| Crystal | Symmetry | Case | Functional | Remark | Relaxed ΔW_sep per O atom (bulk-to-surface E_seg, negative if embrittling) [eV] | Relative shift of the relaxed separation work from the pure-crystal value [%] | Relaxed W_sep (total for the two surfaces) [J/m²] |
|---|---|---|---|---|---|---|---|
| TiN | Fm-3m | (100) cleavage through a layer of interstitial O, 2.79 O per nm² or 1 per 4 primitive cells of the plane, neutral cell, cut between atomic planes 2.12 Å apart, with Ti and N outermost on both sides | RPBE on rescaled r2SCAN geometries | not checked against measurements | -4.83 | -103.7 | -0.075 |